First-principles data

Mg3Zn8Sn [P3m1, trigonal], neutral tin-on-magnesium antisite (Sn_Mg) (next to 3 Mg, 1 Sn and 12 Zn), 36-atom supercell, referenced to the pure elements; hybrid DFT (HSE06) (remark: doubtful: it includes the strain energy of another functional's geometry); formation energy: 0.9 eV